DFT (r2SCAN) predicts that CuInNi4 in F-43m has a calculated band gap Eg of 0.00 eV.
DFT (r2SCAN) gives AlAsNiPd4 in P4/mmm a Fermi-level DOS projected onto Ni 3d orbitals (per eV per Ni atom) of 0.24, a Fermi-level DOS projected onto Pd 4d orbitals (per eV per Pd atom) of 0.11, a Fermi-level DOS projected onto Al 3p orbitals (per eV per Al atom) of 0.090, a Fermi-level DOS projected onto As 4s orbitals (per eV per As atom) of 0.010 and a Fermi-level DOS projected onto As 4p orbitals (per eV per As atom) of 0.25.